| compound | symmetry | method | remark | result |
|---|---|---|---|---|
| Au$_{2}$Pt$_{2}$Mo | P$\bar{3}$m1 | SevenNet-l3i5 (machine-learned potential) | - | elastic stiffness c44 7.90 GPa; ν$_{H}$ 0.452; speed of sound (longitudinal, polycrystalline) 3.486 km/s; transverse acoustic velocity v$_{T}$ in polycrystalline form 1.032 km/s; θ$_{D}$ from elastic constants 136.4 K |
| GaPt$_{2}$Mg | P4/mmm | PET-MAD-S 1.6 (machine-learned potential) | - | elastic stiffness c44 57.42 GPa; ν$_{H}$ 0.335; speed of sound (longitudinal, polycrystalline) 4.164 km/s; transverse acoustic velocity v$_{T}$ in polycrystalline form 2.073 km/s; θ$_{D}$ from elastic constants 280.8 K |
| VNb$_{5}$C$_{6}$ | P$\bar{3}$m1 | PET-OMat-S (machine-learned potential) | - | elastic stiffness c44 192.2 GPa; ν$_{H}$ 0.260; speed of sound (longitudinal, polycrystalline) 8.271 km/s; transverse acoustic velocity v$_{T}$ in polycrystalline form 4.714 km/s; θ$_{D}$ from elastic constants 700.5 K |
| Cu$_{3}$Sr | R$\bar{3}$m | PET-OMat-S (machine-learned potential) | - | elastic stiffness c44 12.17 GPa; ν$_{H}$ 0.314; speed of sound (longitudinal, polycrystalline) 3.807 km/s; transverse acoustic velocity v$_{T}$ in polycrystalline form 1.983 km/s; θ$_{D}$ from elastic constants 243.3 K |
| YZrZn2 | Fm-3m | HISS | - | elastic stiffness c44 70.81 GPa; ν$_{H}$ 0.254; speed of sound (longitudinal, polycrystalline) 4.945 km/s; transverse acoustic velocity v$_{T}$ in polycrystalline form 2.839 km/s; θ$_{D}$ from elastic constants 342.9 K |
| CdZnMg$_{2}$Se$_{4}$ | I$\bar{4}$ | MACE-MPA-0 (machine-learned potential) | - | elastic stiffness c44 26.43 GPa; ν$_{H}$ 0.327; speed of sound (longitudinal, polycrystalline) 4.114 km/s; transverse acoustic velocity v$_{T}$ in polycrystalline form 2.086 km/s; θ$_{D}$ from elastic constants 232.1 K |
| InAgCa$_{2}$Te$_{4}$ | I$\bar{4}$2m | LDA | - | elastic stiffness c44 -3.04 GPa |
| LiCaScF6 | P3 | PET-MAD-S 1.6 (machine-learned potential) | - | elastic stiffness c44 62.68 GPa; ν$_{H}$ 0.290; speed of sound (longitudinal, polycrystalline) 6.588 km/s; transverse acoustic velocity v$_{T}$ in polycrystalline form 3.584 km/s; θ$_{D}$ from elastic constants 543.6 K |
| FeRbO$_{6}$Cl | P312 | MACE-MPA-0 (machine-learned potential) | - | elastic stiffness c44 10.95 GPa; ν$_{H}$ 0.317; speed of sound (longitudinal, polycrystalline) 4.776 km/s; transverse acoustic velocity v$_{T}$ in polycrystalline form 2.471 km/s; θ$_{D}$ from elastic constants 325.9 K |
| LuNa$_{3}$F$_{6}$ | R3 | PET-MAD-S 1.6+D3(BJ) (machine-learned potential) | - | elastic stiffness c44 24.61 GPa; ν$_{H}$ 0.321; speed of sound (longitudinal, polycrystalline) 4.292 km/s; transverse acoustic velocity v$_{T}$ in polycrystalline form 2.204 km/s; θ$_{D}$ from elastic constants 306.6 K |
| GaInB$_{2}$N$_{4}$ | I$\bar{4}$2m | PET-OMat-S (machine-learned potential) | - | elastic stiffness c44 147.2 GPa; ν$_{H}$ 0.245; calculated Vickers hardness (empirical relation) 20.22 GPa; speed of sound (longitudinal, polycrystalline) 8.271 km/s; transverse acoustic velocity v$_{T}$ in polycrystalline form 4.806 km/s; θ$_{D}$ from elastic constants 752.6 K |
| SrCo2Al3 | P6/mmm | PBEsol | - | elastic stiffness c44 61.27 GPa; ν$_{H}$ 0.270; speed of sound (longitudinal, polycrystalline) 5.997 km/s; transverse acoustic velocity v$_{T}$ in polycrystalline form 3.365 km/s; θ$_{D}$ from elastic constants 437.4 K |
| Zn7S4Te3 | R3m | Stillinger-Weber (force field) | - | elastic stiffness c44 25.34 GPa; ν$_{H}$ 0.347; speed of sound (longitudinal, polycrystalline) 5.543 km/s; transverse acoustic velocity v$_{T}$ in polycrystalline form 2.685 km/s; θ$_{D}$ from elastic constants 313.6 K |
| ErAgTe$_{2}$ | R$\bar{3}$m | MACE-MPA-0 (machine-learned potential) | - | elastic stiffness c44 2.93 GPa; ν$_{H}$ 0.400 |
| AlGaMg$_{6}$ | P4/mmm | PET-MAD-S 1.6 (machine-learned potential) | - | elastic stiffness c44 32.65 GPa; ν$_{H}$ 0.242; speed of sound (longitudinal, polycrystalline) 5.689 km/s; transverse acoustic velocity v$_{T}$ in polycrystalline form 3.318 km/s; θ$_{D}$ from elastic constants 401.5 K |
| AgCuSc$_{2}$ | P4/mmm | PBEsol | - | elastic stiffness c44 52.38 GPa; orientationally averaged unscreened plasma frequency 4.623 eV; intraband plasma frequency ω$_{p}$ (E ∥ ab) 4.669 eV; c-axis Drude plasma frequency 4.531 eV; product of resistivity and electron mean free path, averaged over directions 10.91 10⁻¹⁶ Ω m²; ρλ figure of merit for basal-plane transport 10.58 10⁻¹⁶ Ω m² |
| Sn8Si7C | R3m | PET-OMAD-S (machine-learned potential) | - | elastic stiffness c44 21.08 GPa; ν$_{H}$ 0.312; calculated Vickers hardness (empirical relation) 3.960 GPa; speed of sound (longitudinal, polycrystalline) 4.500 km/s; transverse acoustic velocity v$_{T}$ in polycrystalline form 2.353 km/s; θ$_{D}$ from elastic constants 266.7 K |
| RhLaH$_{6}$ | R$\bar{3}$m | SevenNet-0 (machine-learned potential) | - | elastic stiffness c44 17.73 GPa; ν$_{H}$ 0.350; speed of sound (longitudinal, polycrystalline) 4.071 km/s; transverse acoustic velocity v$_{T}$ in polycrystalline form 1.954 km/s; θ$_{D}$ from elastic constants 304.8 K |
| Tl2GaAl2N5 | I-4m2 | PBEsol | - | elastic stiffness c44 93.63 GPa; ν$_{H}$ 0.303; speed of sound (longitudinal, polycrystalline) 5.711 km/s; transverse acoustic velocity v$_{T}$ in polycrystalline form 3.035 km/s; θ$_{D}$ from elastic constants 428.7 K |
| Ti2NbPt | Fm-3m | HSE06 | - | elastic stiffness c44 32.98 GPa; ν$_{H}$ 0.383; speed of sound (longitudinal, polycrystalline) 4.987 km/s; transverse acoustic velocity v$_{T}$ in polycrystalline form 2.173 km/s; θ$_{D}$ from elastic constants 291.5 K |
| BaRuNiGe2 | I-4m2 | SevenNet-0 (machine-learned potential) | doubtful: it relaxed to a cell whose proportions differ from the given one's by over 8% | elastic stiffness c44 24.06 GPa; ν$_{H}$ 0.333; speed of sound (longitudinal, polycrystalline) 3.557 km/s; transverse acoustic velocity v$_{T}$ in polycrystalline form 1.781 km/s; θ$_{D}$ from elastic constants 214.9 K |
| AgPtZrMg | F$\bar{4}$3m | HSE06 | - | elastic stiffness c44 49.87 GPa; ν$_{H}$ 0.366; speed of sound (longitudinal, polycrystalline) 4.298 km/s; transverse acoustic velocity v$_{T}$ in polycrystalline form 1.978 km/s; θ$_{D}$ from elastic constants 253.3 K |
| MnRb$_{2}$Cl$_{5}$Br | I4mm | SevenNet-l3i5 (machine-learned potential) | - | elastic stiffness c44 6.66 GPa; ν$_{H}$ 0.307; speed of sound (longitudinal, polycrystalline) 2.469 km/s; transverse acoustic velocity v$_{T}$ in polycrystalline form 1.303 km/s; θ$_{D}$ from elastic constants 140.0 K |
| Ga$_{2}$Fe$_{2}$YC | P4/mmm | MACE-MPA-0 (machine-learned potential) | - | elastic stiffness c44 76.17 GPa; ν$_{H}$ 0.256; speed of sound (longitudinal, polycrystalline) 5.868 km/s; transverse acoustic velocity v$_{T}$ in polycrystalline form 3.362 km/s; θ$_{D}$ from elastic constants 463.0 K |
| AlIn$_{4}$As$_{5}$ | I$\bar{4}$m2 | PBEsol | - | elastic stiffness c44 37.10 GPa; ν$_{H}$ 0.292; calculated Vickers hardness (empirical relation) 4.253 GPa; speed of sound (longitudinal, polycrystalline) 4.260 km/s; transverse acoustic velocity v$_{T}$ in polycrystalline form 2.310 km/s; θ$_{D}$ from elastic constants 255.5 K |
| Bi2STeBr2 | P3m1 | PET-MAD-S 1.6+D3(BJ) (machine-learned potential) | - | elastic stiffness c44 10.16 GPa; ν$_{H}$ 0.258 |
| LiKS | P4/nmm | PET-OMAD-S (machine-learned potential) | - | elastic stiffness c44 16.10 GPa; ν$_{H}$ 0.242; speed of sound (longitudinal, polycrystalline) 5.079 km/s; transverse acoustic velocity v$_{T}$ in polycrystalline form 2.964 km/s; θ$_{D}$ from elastic constants 354.9 K |
| InScN$_{2}$ | P4mm | PET-OMat-S (machine-learned potential) | - | elastic stiffness c44 123.0 GPa; ν$_{H}$ 0.244; speed of sound (longitudinal, polycrystalline) 7.136 km/s; transverse acoustic velocity v$_{T}$ in polycrystalline form 4.151 km/s; θ$_{D}$ from elastic constants 593.8 K |
| SnAuCu | F$\bar{4}$3m | PBEsol | - | elastic stiffness c44 20.03 GPa; ν$_{H}$ 0.416; speed of sound (longitudinal, polycrystalline) 3.399 km/s; transverse acoustic velocity v$_{T}$ in polycrystalline form 1.290 km/s; θ$_{D}$ from elastic constants 164.4 K |
| Ga$_{2}$AgPdLa | I$\bar{4}$m2 | SevenNet-l3i5 (machine-learned potential) | - | elastic stiffness c44 25.40 GPa; ν$_{H}$ 0.398; speed of sound (longitudinal, polycrystalline) 3.651 km/s; transverse acoustic velocity v$_{T}$ in polycrystalline form 1.505 km/s; θ$_{D}$ from elastic constants 184.6 K |
| InPdPtZr | F$\bar{4}$3m | HSE03 | - | elastic stiffness c44 64.19 GPa; ν$_{H}$ 0.393 |
| GaNi$_{2}$Ti | P4/mmm | PET-OMat-S (machine-learned potential) | - | elastic stiffness c44 54.29 GPa; ν$_{H}$ 0.386; speed of sound (longitudinal, polycrystalline) 5.166 km/s; transverse acoustic velocity v$_{T}$ in polycrystalline form 2.223 km/s; θ$_{D}$ from elastic constants 317.6 K |